{"compound": "supported Rh_3 cluster on bare NiAl(110)", "system": "unreacted with the surface", "method": "r2SCAN+rVV10", "remark": "this method missed its lab check", "energy of the heaped or upright form less the flat-lying form [eV]": 2.37}
{"compound": "H2O + SiH2(OSiH3)2 → SiH2(OH)(OSiH3) + SiH3(OH) (in water)", "system": "undissociated molecules at 1 mol/L in pure water, no explicit solvent", "method": "DLPNO-CCSD(T)/CBS//B3LYP-D4 plus ωB97M-V/SMD solvation", "remark": "checked against only a few measurements", "Gibbs energy of reaction at 25 °C [kJ/mol]": 6.2}